Calculated properties

Sr2PtPd3 (R-3m), +1.6% (10-10) biaxial strain by PBEsol → average DOS within approximately ±0.2 eV of the Fermi level 0.564 states/eV per atom, strain energy Es 5.209 meV/atom, ⟨σ∥⟩ (tension positive) 2.597 GPa
ZrSi2 (P6422) by rSCAN → average DOS within approximately ±0.2 eV of the Fermi level 0.408 states/eV per atom
RuCu5 (Cmmm) by OFR2 → average DOS within approximately ±0.2 eV of the Fermi level 0.826 states/eV per atom
VTa (Cmmm), at the lattice parameters of VMo by WC → average DOS within approximately ±0.2 eV of the Fermi level 1.493 states/eV per atom, ⟨vF⟩ 4.452 10⁵ m/s
Sr4CoCuAg2N2 (I4/mmm) by vdW-DF-cx → average DOS within approximately ±0.2 eV of the Fermi level 0.498 states/eV per atom, electron spin polarization in an energy window around EF -18.90 %, largest single-site spin moment (m_max) 1.018 μ_B
HfAg5 (P4/mmm), -1% (001) biaxial strain by r2SCAN+SOC → average DOS within approximately ±0.2 eV of the Fermi level 0.507 states/eV per atom, strain energy Es 1.029 meV/atom, ⟨σ∥⟩ (tension positive) -1.026 GPa
Ni5SiAs (P4/mmm), under uniaxial strain of +1% in the [001] direction, other dimensions fixed by LDA → average DOS within approximately ±0.2 eV of the Fermi level 0.569 states/eV per atom
Hf3Te2 (I4/mmm), +1.5% (001) biaxial strain, out-of-plane dimension fixed by LDA → average DOS within approximately ±0.2 eV of the Fermi level 0.559 states/eV per atom